{"compound": "WC-type niobium nitride", "system": "substitutional Pt impurity at the Nb site (PtNb), 1 in 18", "method": "SOGGA", "substitutional energy [eV]": 4.69}
{"compound": "Sc3NiAu2", "space_group": "P4/mmm", "system": "Cu substituting for Ni, 1 in 4", "method": "r2SCAN+rVV10", "substitutional energy [eV]": 0.37}
{"compound": "C15 TaV2", "system": "substitutional Pb impurity at the Ta site (Pb_Ta), 1 in 8", "method": "SCAN", "remark": "doubtful: it includes the strain energy of another functional's geometry", "substitutional energy [eV]": 1.24}
{"compound": "W2As3", "space_group": "#12", "system": "substitutional Ir impurity at the W site (IrW) (8-fold site), 1 in 12", "method": "PBEsol", "substitutional energy [eV]": 0.25}
{"compound": "Zr4InN3", "space_group": "#194", "system": "substitutional C impurity at the N site (CN) (site 2 of 2), 1 in 18", "method": "r2SCAN", "substitutional energy [eV]": 1.31}
{"compound": "digallium pentatelluride (Ga2Te5)", "space_group": "#87", "system": "substitutional Rh impurity at the Ga site (RhGa), 1 in 8", "method": "WC", "remark": "doubtful: it includes the strain energy of another functional's geometry", "substitutional energy [eV]": 1.28}
{"compound": "Ga7AlP7As", "space_group": "#8", "system": "substitutional Sb impurity at the P site (SbP) (site 1 of 7), 1 in 14", "method": "MACE-MPA-0+D3(BJ) (machine-learned potential)", "substitutional energy [eV]": 1.07}
{"compound": "YPtSn", "space_group": "#157", "system": "substitutional La impurity at the Y site (LaY), 1 in 9", "method": "r2SCAN+SOC", "remark": "doubtful: it includes the strain energy of another functional's geometry", "substitutional energy [eV]": 0.22}
{"compound": "rock-salt chromium nitride", "system": "substitutional F impurity at the N site (FN), 1 in 16", "method": "OFR2", "remark": "not the ground state; doubtful: it includes the strain energy of another functional's geometry", "substitutional energy [eV]": -1.36}
{"compound": "TaCr2", "space_group": "#227", "system": "substitutional Mo impurity at the Cr site (MoCr), 1 in 16", "method": "LDA", "remark": "doubtful: it includes the strain energy of another functional's geometry", "substitutional energy [eV]": 0.44}
{"compound": "CdHgZn2S4", "space_group": "#6", "system": "substitutional Ga impurity at the Cd site (GaCd), 1 in 4", "method": "r2SCAN-L", "remark": "doubtful: it includes the strain energy of another functional's geometry", "substitutional energy [eV]": 0.69}
{"compound": "RhNbSe2Te2", "space_group": "#6", "system": "substitutional S impurity at the Se site (SSe) (next to 2 Nb and 1 Rh), 1 in 8", "method": "rev-vdW-DF2", "substitutional energy [eV]": -0.43}
{"compound": "BaMgS2O8", "space_group": "#148", "system": "substitutional Se impurity at the S site (SeS), 1 in 8", "method": "r2SCAN", "substitutional energy [eV]": 3.60}
{"compound": "Cu2In3", "space_group": "P-3m1", "system": "Cd substituting for In (11-fold site), 1 in 18", "method": "r2SCAN", "substitutional energy [eV]": -0.17}
{"compound": "In3GaSb4", "space_group": "C2", "system": "Sn substituting for Sb (site 1 of 2), 1 in 12", "method": "PET-OMat-S (machine-learned potential)", "substitutional energy [eV]": 0.08}
{"compound": "Sn3PtS4Se4", "space_group": "#6", "system": "substitutional Al impurity at the Sn site (AlSn) (next to 3 S and 3 Se), 1 in 6", "method": "HSE06+D3(BJ)", "remark": "doubtful: it includes the strain energy of another functional's geometry", "substitutional energy [eV]": -0.40}
{"compound": "Mg3Cd3Se2Te4", "space_group": "#156", "system": "substitutional Na impurity at the Mg site (NaMg) (site 2 of 3), 1 in 9", "method": "LDA", "remark": "doubtful: it includes the strain energy of another functional's geometry", "substitutional energy [eV]": 1.48}
{"compound": "lead sesquioxide (Pb2O3)", "space_group": "#148", "system": "substitutional Ge impurity at the Pb site (GePb) (6-fold site), 1 in 16", "method": "r2SCAN-L", "remark": "doubtful: it includes the strain energy of another functional's geometry", "substitutional energy [eV]": -1.88}
{"compound": "Mg4RhAu2Ag", "space_group": "#166", "system": "substitutional Ca impurity at the Mg site (CaMg) (next to 3 Ag, 4 Au, 6 Mg and 1 Rh), 1 in 16", "method": "r2SCAN+SOC", "remark": "doubtful: it includes the strain energy of another functional's geometry", "substitutional energy [eV]": 0.43}
{"compound": "hexagonal ditantalum nitride", "space_group": "#162", "system": "substitutional W impurity at the Ta site (WTa), 1 in 18", "method": "r2SCAN", "substitutional energy [eV]": 1.43}
{"compound": "SnSb3", "space_group": "Pmm2", "system": "As substituting for Sb (next to 2 Sb and 4 Sn), 1 in 24", "method": "r2SCAN", "remark": "doubtful: the cells may differ in a second way, such as a distortion that only some of them made, so their differences needn't come from the stated change", "substitutional energy [eV]": -0.04}
{"compound": "InGa5AlSb7", "space_group": "#8", "system": "substitutional Ge impurity at the Sb site (GeSb) (site 4 of 7), 1 in 21", "method": "PBEsol", "substitutional energy [eV]": 0.41}
{"compound": "LiNbO3-type ZnGeO3", "space_group": "R3c", "system": "Cd substituting for Zn, 1 in 8", "method": "r2SCAN", "substitutional energy [eV]": 1.13}
{"compound": "protactinium diphosphide (PaP2)", "space_group": "#129", "system": "substitutional Sr impurity at the Pa site (SrPa), 1 in 8", "method": "HSE06", "remark": "doubtful: it includes the strain energy of another functional's geometry", "substitutional energy [eV]": 1.47}
{"compound": "CaAgBi", "space_group": "#36", "system": "substitutional Pt impurity at the Ag site (PtAg), 1 in 8", "method": "r2SCAN", "substitutional energy [eV]": -0.40}
{"compound": "BaMgGa", "space_group": "#129", "system": "substitutional Sn impurity at the Ga site (SnGa), 1 in 8", "method": "optPBE-vdW", "substitutional energy [eV]": -0.70}
{"compound": "Y3Ag3Si2Ge", "space_group": "#157", "system": "substitutional Sb impurity at the Si site (SbSi), 1 in 6", "method": "PET-MAD-S 1.6 (machine-learned potential)", "substitutional energy [eV]": -0.39}
{"compound": "NaBiHf2O6", "space_group": "R3", "system": "P substituting for O (2-fold site), 1 in 18", "method": "r2SCAN", "substitutional energy [eV]": 6.34}
{"compound": "InGa2Al3As6", "space_group": "#146", "system": "substitutional Se impurity at the As site (SeAs) (site 2 of 4), 1 in 24", "method": "r2SCAN", "remark": "doubtful", "substitutional energy [eV]": 0.50}
{"compound": "BaCu4Se3", "space_group": "#63", "system": "substitutional As impurity at the Se site (AsSe) (6-fold site), 1 in 12", "method": "PET-OMAD-S (machine-learned potential)", "substitutional energy [eV]": 0.73}
{"compound": "Pd2AuSi4", "space_group": "#166", "system": "substitutional Ge impurity at the Si site (GeSi) (7-fold site), 1 in 28", "method": "r2SCAN+SOC", "remark": "doubtful: it includes the strain energy of another functional's geometry", "substitutional energy [eV]": 0.26}
{"compound": "Mg2CuGaSe4", "space_group": "I-42m", "system": "I substituting for Se, 1 in 20", "method": "PBEsol", "substitutional energy [eV]": 1.29}